Simulation summary

HSE06 gives Ba4Zn2As3P (Cm, no. 8) a volume of 30.2 Å³/atom.
HSEsol+SOC predicts that Hf2ZrRh (P4/mmm, no. 123) (uniaxial strain ε = +1.6% along [110]) has a volume of 19.4 Å³/atom.
PET-MAD-S 1.6 (machine-learned potential) predicts that In4NP2As (P3m1, no. 156) has a formation energy of -0.16 eV/atom.
PBEsol predicts that LiZnNO4 (I-4, no. 82) has a lowest optical phonon at the zone centre (negative if imaginary) of 137.4 cm⁻¹, a mean electronic relative permittivity of 2.948, a long-wavelength refractive index (mean over directions) of 1.717 and a birefringence (extraordinary less ordinary index) of -0.002.
r²SCAN gives SnSi3 (P3m1) a density of states within about 0.4 eV of the Fermi level of 0.090 states/eV per atom.
TM gives Nb4Ta3Mo2 (P-3m1) (on the lattice of Nb4W3Mo2) a density of states within about 0.2 eV of the Fermi level of 1.015 states/eV per atom.
PBEsol predicts that Zr2CuAs4 (P-4m2, no. 115) has a bulk modulus of 121 GPa.
PET-OMAD-S (machine-learned potential) gives ZnAs2 (I4122) a mean lattice thermal conductivity at 300 K of 3.552 W/(m K), a lattice thermal conductivity across the c axis at 300 K of 2.723 W/(m K), a lattice thermal conductivity along the c axis at 300 K of 5.209 W/(m K) and a mean lattice thermal conductivity at 300 K with a single isotope of each element of 3.575 W/(m K).
BLYP+D3 predicts that silicon phosphide (SiP) (R-3m, no. 166) (under biaxial strain of +2% in the (0001) plane) has an energy relative to the unstrained cell of 9.515 meV/atom and a mean in-plane stress, positive in tension of 3.332 GPa.
HSE06 predicts that sodium lutetium sulfide (NaLuS2) (R-3m, no. 166) has a computed band gap of 3.27 eV.
rev-vdW-DF2 predicts that La2InGa (P4/mmm, no. 123) has a density of states within about 0.2 eV of the Fermi level of 0.653 states/eV per atom and a mean Fermi velocity of 3.120 10⁵ m/s.
PBEsol gives RuRhP (F-43m, no. 216) a volume of 13.8 Å³/atom.